Calculated properties

Task: estimate the a collision-limit estimate on PBE0-D3(BJ) result for the gas-phase reaction SnMe(OH)3 → Sn(OH)3 + Me (remark: not checked against measurements).
Answer: maximum possible log10 k∞ at 200 °C, k∞ in s⁻¹ -12.2, maximum possible log10 k∞ at 300 °C, k∞ in s⁻¹ -6.9 and maximum possible log10 k∞ at 400 °C, k∞ in s⁻¹ -3.1

Task: estimate the r²SCAN result for a substitutional phosphorus impurity at the hafnium site in monoclinic HfO2 (N↑ − N↓ equivalent to 0 μB at q = +1 and 1 μB at q = 0, higher-lying local minimum at q = 0) (remark: one charge is never the lowest (negative U); the host also self-traps holes; such barriers missed their lab check, and real ones can be far lower).
Answer: classical barrier for hole capture at charge state 0 (configuration-coordinate diagram) 2.16 eV